Simulation summary

## the reaction cyclo[CH(SiH)CHCHCHCH]* → cyclo[CH(Si)CHCHCHCH]* + H* on Sc/Si-terminated ScSi(010) (axes c < a < b)
harmonic transition-state theory on rev-vdW-DF2 results
remark: this method missed its lab check on barriers; the program warned about an electronic state
log10(k$_{f}$/s⁻¹) at 200 °C: 8.7
log10(k$_{f}$/s⁻¹) at 300 °C: 9.6
log10(k$_{f}$/s⁻¹) at 400 °C: 10.2

## elementary step MoO(CH$_{3}$)Cl$_{3}$* + H* → MoOCl$_{3}$* + CH$_{4}$* on Mo(321)
harmonic transition-state theory on RPBE//rev-vdW-DF2 results
remark: only an estimate, as no saddle converged; further bonds break past the saddle
log10(k$_{f}$/s⁻¹) at 200 °C, per site at unit coverages: 4.1
log10(k$_{f}$/s⁻¹) at 300 °C, per site at unit coverages: 5.8
log10(k$_{f}$/s⁻¹) at 400 °C, per site at unit coverages: 7.0
300 °C reverse rate constant per site at unit coverages, log10(k/s⁻¹): 1.6

## cleavage of N(CH$_{3}$)$_{2}$* into CH$_{3}$N* and CH$_{3}$* on γ-TiAl(110) terminated by Al
harmonic transition-state theory on RPBE//rev-vdW-DF2 results
log10(k$_{f}$/s⁻¹) at 200 °C: -6.3
log10(k$_{f}$/s⁻¹) at 300 °C: -2.8
log10(k$_{f}$/s⁻¹) at 400 °C: -0.3
300 °C reverse rate constant per site at unit coverages, log10(k/s⁻¹): -9.2

## formation of MoF$_{3}$* and NH$_{2}$* from Mo(NH$_{2}$)F$_{3}$* on the Mo/N-terminated (001) facet of β-phase Mo$_{2}$N
harmonic transition-state theory on optB88-vdW//rev-vdW-DF2 results
remark: the same calculation in rev-vdW-DF2 missed its lab check on barriers
log10(k$_{f}$/s⁻¹) at 200 °C: 1.3
log10(k$_{f}$/s⁻¹) at 300 °C: 3.4
log10(k$_{f}$/s⁻¹) at 400 °C: 4.9
300 °C reverse rate constant per site at unit coverages, log10(k/s⁻¹): 9.3

## CH$_{3}$C(C)CCH* → CH$_{3}$CC* + CHC* on Ru(0001)
harmonic transition-state theory on RPBE//rev-vdW-DF2 results
log10(k$_{f}$/s⁻¹) at 200 °C: -0.2
log10(k$_{f}$/s⁻¹) at 300 °C: 2.2
log10(k$_{f}$/s⁻¹) at 400 °C: 3.9
300 °C reverse rate constant per site at unit coverages, log10(k/s⁻¹): 1.7

## decomposition of surface-bound Al(C$_{2}$H$_{5}$)Cl to surface-bound AlCl and C$_{2}$H$_{5}$ on aluminum-terminated Al$_{3}$Ta(110)
harmonic transition-state theory on RPBE//rev-vdW-DF2 results
remark: no saddle, and the path may rise further
log10(k$_{f}$/s⁻¹) at 200 °C: 6.2
log10(k$_{f}$/s⁻¹) at 300 °C: 7.3
log10(k$_{f}$/s⁻¹) at 400 °C: 8.0
300 °C reverse rate constant per site at unit coverages, log10(k/s⁻¹): 11.9

## elementary step WO(OH)* + H* → WO* + H$_{2}$O* on W(110)
harmonic transition-state theory on optB88-vdW//rev-vdW-DF2 results
remark: the same calculation in rev-vdW-DF2 missed its lab check on barriers; the saddle is only one stage's, and another may be higher; DFT didn't follow the whole path
log10(k$_{f}$/s⁻¹) at 200 °C, per site at unit coverages: -13.1
log10(k$_{f}$/s⁻¹) at 300 °C, per site at unit coverages: -8.3
log10(k$_{f}$/s⁻¹) at 400 °C, per site at unit coverages: -4.9
300 °C reverse rate constant per site at unit coverages, log10(k/s⁻¹): 9.8

## reaction Ta((CH3)3CNH)(NH3)* → Ta((CH3)3CN)(NH3)* + H* on N-terminated ε-TaN(10-11)
harmonic transition-state theory on r²SCAN+rVV10//rev-vdW-DF2 results
remark: the same calculation in rev-vdW-DF2 missed its lab check on barriers; the barrier may be too low, as DFT didn't follow the whole path
log10(k$_{f}$/s⁻¹) at 200 °C: 5.7
log10(k$_{f}$/s⁻¹) at 300 °C: 7.1
log10(k$_{f}$/s⁻¹) at 400 °C: 8.1
300 °C reverse rate constant per site at unit coverages, log10(k/s⁻¹): -2.0

## bond cleavage in adsorbed SiI$_{2}$N(C(CH$_{3}$)(NCH(CH$_{3}$)$_{2}$))(CH(CH$_{3}$)$_{2}$) yielding the adsorbates iPr-amd and SiI$_{2}$ on silicon-terminated CoSi$_{2}$(111), iPr-amd: N,N'-diisopropylacetamidinate
harmonic transition-state theory on rev-vdW-DF2 results
remark: this method missed its lab check on barriers
log10(k$_{f}$/s⁻¹) at 200 °C: 4.2
log10(k$_{f}$/s⁻¹) at 300 °C: 5.7
log10(k$_{f}$/s⁻¹) at 400 °C: 6.8
300 °C reverse rate constant per site at unit coverages, log10(k/s⁻¹): 3.7

## decomposition of surface-bound CHCHCO to surface-bound CCHCO and hydrogen adatom on Rh(111)
harmonic transition-state theory on optB88-vdW//rev-vdW-DF2 results
remark: the same calculation in rev-vdW-DF2 missed its lab check on barriers
log10(k$_{f}$/s⁻¹) at 200 °C: 7.9
log10(k$_{f}$/s⁻¹) at 300 °C: 8.8
log10(k$_{f}$/s⁻¹) at 400 °C: 9.5
300 °C reverse rate constant per site at unit coverages, log10(k/s⁻¹): 8.4

## the reaction AlHCl2* → AlHCl* + Cl* on Al/Ir-terminated IrAl(110)
harmonic transition-state theory on rev-vdW-DF2 results
remark: this method missed its lab check on barriers; a bond is so stretched that an adsorbate may be little more than its pieces
log10(k$_{f}$/s⁻¹) at 200 °C: 9.0
log10(k$_{f}$/s⁻¹) at 300 °C: 9.6
log10(k$_{f}$/s⁻¹) at 400 °C: 10.0
300 °C reverse rate constant per site at unit coverages, log10(k/s⁻¹): 11.4

## the reaction CH2CH* → CH2* + CH* on Si-terminated tetragonal MoSi2(112)
harmonic transition-state theory on r²SCAN+rVV10//rev-vdW-DF2 results
remark: the same calculation in rev-vdW-DF2 missed its lab check on barriers; the surface itself rearranges
log10(k$_{f}$/s⁻¹) at 200 °C: 5.5
log10(k$_{f}$/s⁻¹) at 300 °C: 6.6
log10(k$_{f}$/s⁻¹) at 400 °C: 7.3
300 °C reverse rate constant per site at unit coverages, log10(k/s⁻¹): 3.2